First-principles data

AlN (P63mc), wurtzite structure, in tension along [0001], other stresses relaxed by HSE06 on r2SCAN geometries (remark: the same calculation in r2SCAN missed its lab check) => theoretical tensile strength (estimated at the strain of the r2SCAN stress peak) 42.6 GPa